[r2SCAN with HSE06 band edges] α-aluminum oxide in #167, Ar_i defect (remark: the carriers may be the host's own; a lower state may be missing; the guest may have taken a host atom's site; the host's gap may be too narrow; the carriers probably lie mostly on the host's atoms): (2+/0) charge transition level above the VBM = 2.55 eV, (2+/0) charge transition level below the CBM = 5.56 eV
[r2SCAN+rVV10] H-covered Si(111), reaction SiH3(g) + H* → SiH4(g) (abstraction by a radical) at a surface Si atom, 1.15 nm² cell (remark: its k-points omit Γ, so the gap may be too wide): pre-reaction HOMO level of the slab relative to E_vac = -5.00 eV, vacuum-referenced LUMO level of the slab prior to the reaction = -3.74 eV, energy of the slab's highest occupied state with respect to vacuum after reaction and desorption of any gaseous byproduct = -5.02 eV, post-reaction slab LUMO (vs. vacuum, any volatile product removed) = -3.98 eV
[DFT (LDA)] anatase modification of TiO2, (112)-oriented film under +1% biaxial strain, space group C2/c, axes of the ideal anatase cell with a ≤ b, single domain, 0 K, constant strain (remark: the same calculation in r2SCAN+rVV10 missed its lab check): mean zero-frequency dielectric permittivity ε(0) = 46.2, zero-frequency dielectric constant for E ⊥ film plane = 45.0, zero-frequency relative permittivity along a = 55.3, ε_b(0) = 55.3, c-axis static κ = 28.2
[r2SCAN+rVV10//rev-vdW-DF2] SiCl2CH3_ads on molybdenum (110) (remark: the same calculation in rev-vdW-DF2 missed its lab check; some starts fell apart, so it may be short-lived): formation energy relative to CH4(g), SiH4(g), HCl(g) and H2(g) = -3.69 eV
[scalar-relativistic r2SCAN] neutral Br atom interacting with a neutral Ir atom in vacuum, lowest-lying electronic state obtained: E_HOMO at R = 1.4 Å = -5.18 eV, E_HOMO at R = 1.5 Å = -5.28 eV, E_HOMO at R = 1.6 Å = -5.44 eV, E_HOMO at R = 1.8 Å = -5.07 eV, E_HOMO at R = 2 Å = -4.95 eV, E_HOMO at R = 2.2 Å = -5.44 eV
[r2SCAN+rVV10] β-Ga2O3(010) slab with a fluorinated surface holding 11.6 F per nm², reaction Ga* + 3 F* + 3 HBr(g) → Ga vacancy + GaBr3(g) + 3 HF(g) at a top Ga atom (originally bonded to 3 F and 2 O), 1.37 nm² slab cell (remark: this method missed its lab check on which materials etch; the surface is metastable, as it has a lower form): overall reaction energy, normalized per atom removed = 3.41 eV
[PBE0-D3(BJ) on r2SCAN+rVV10 geometries] FSG (SiOF) with 7 at.% F (modeled as Si36F8O68), reaction Si-F + H2 → Si-H + HF of one molecule with one Si-F bond, one 1.59 Å bond selected for low TS energy, d(Si–F) = 1.59 Å and d(Si–O) = 1.60, 1.60, 1.62 Å at the attacked Si, leaving F bonded to 1 Si (remark: the same calculation in r2SCAN+rVV10 missed its lab check on reaction energies; the glass is a bond-switching model): net reaction energy (zero at infinitely separated molecule and glass, byproduct evolved as free gas, exothermic negative) = 1.27 eV
[hybrid DFT (HSE06)] monoclinic hafnia, Fe_Hf defect, charge +1, spin 5/2, about C1 symmetry, nucleus: O with 1 Fe at 2.21 Å and 2 Hf at 2.21 to 2.25 Å, 2.21 Å from the atom with the most spin: ¹⁷O Fermi contact term = -18.5 MHz, anisotropic ¹⁷O hyperfine coupling constant b (A∥ = a + 2b) = -24.3 MHz, oxygen-17 quadrupole coupling constant (QCC) = -14.5 MHz, electric field gradient asymmetry parameter = 0.19, net spin within the atom's Voronoi cell = 0.943 electrons, integrated s spin density inside the atomic PAW sphere = 0.018 electrons
[rev-vdW-DF2] I atom transfer from adsorbed SiI3OH to the Si-terminated Mo3Si(110) surface, leaving SiI2OH* (remark: the barrier may be too low, as DFT didn't follow the whole path): d_TS(Si-I), breaking bond = 3.95 Å, modulus of the imaginary harmonic frequency of the transition structure on a rigid slab = 23 1/cm, net Bader charge on the adsorbate in the activated complex = -0.64 e, ZPVE correction to the forward barrier height = -0.02 eV
[PBE0-D3(BJ)//ωB97X-D3(BJ)] gas-phase ion-pair formation e⁻ + Rh(hfac)(C2H4)2 → Rh(C2H4)2⁺ + hfac⁻ + e⁻, hfac: hexafluoroacetylacetonato (remark: not checked against measurements; a ground state's spin is unsure): thermodynamic threshold energy at 0 K = 6.90 eV
[harmonic transition-state theory on RPBE//rev-vdW-DF2] the reaction Ru(Me-amd)2(CO)2* + O* → Ru(Me-amd)2(CO)* + CO2* on Ru(10-11), Me-amd: N,N'-dimethylacetamidinate (remark: only an estimate, as no saddle converged): log10 of the forward rate constant in site⁻¹ s⁻¹ at 200 °C and unit coverages = -3.7, log10 of the forward rate constant in site⁻¹ s⁻¹ at 300 °C and unit coverages = -0.8, log10 of the forward rate constant in site⁻¹ s⁻¹ at 400 °C and unit coverages = 1.3, log10 k_b (s⁻¹ per site, unit coverages) at 300 °C = 3.3
[DFT (r2SCAN)] a C dangling bond (backed by three Si) near the interface of SiO2 on the polar faces of 4H-SiC, 0.8 Å into the 4H-SiC from interface 2, the C face, (000-1), of 4H-SiC against SiO2, total charge -1, reaction: C-H + H in a bond of the channel → bare C + H2 (remark: one path at one site in one model; the bonds that change differ from those named; an end point may not be fully relaxed; the reactants have a lower arrangement; the same calculation in HSE06 missed its lab check): energy of the initial state relative to the neutral dangling bond alone, H2 in the gas and an electron at the conduction edge of 4H-SiC = 1.17 eV